Computed values

Q: What does PBEsol-1/2 on Ag 4d and Se 4p give for Ag₃InGa₂Se₆ (I-4, #82) (shells: Ag 4d Se 4p)?
A: The ΔEg (smallest vertical gap minus band gap, PBEsol-1/2 on the Ag 4d and Se 4p shells) is 0.00 eV.